Calculations on a Mo atom (bonded to 6 F, and to 2 Si of the surface) of intact adsorbed MoF6 on pristine C54 TiSi₂(001) (adsorbed at a surface density of 0.64 × 10¹⁴ per cm²) with RPBE ΔSCF on r2SCAN+rVV10 geometries (remark: not checked against measurements; the thin slab distorts; the surface is metastable, as it has a lower form; partly dissociated, with a bond stretched by over 18%; at best metastable, as a reacted form is lower; a bond of the surface opens; less sure for a transition metal in a compound) yield a Mo 3d5/2 binding energy shift relative to Mo bonded to 6 F in gas-phase MoF₆, with the work function of the adsorbate-free surface added of -10.17 eV.